Q: What does HSE06 give for Ba2ThGeO6 [Fm-3m]?
A: The net magnetic moment μ is 0.0 Bohr magnetons per atom.

Q: What does PBE give for SrAgSi [P-6m2]?
A: The net magnetic moment μ is 0.0 Bohr magnetons per atom.